Formula & Space group & Method & Result \\
\hline
MgScVO4 & C2/m & r2SCAN+U & m$_e$* along b 14 mₑ; effective electron mass at 2° to the c direction 17 mₑ \\
Zr$_6$PdAu$_5$ & C2/m, monoclinic & r2SCAN & main component V$_{zz}$ of the EFG tensor at Pd 3.26 ×10²¹ V/m²; η of the EFG at Pd 0.68; Pd quadrupolar coupling constant C$_Q$ (absolute value) 52.0 MHz; frequency of the uppermost Pd NQR line 14.5 MHz \\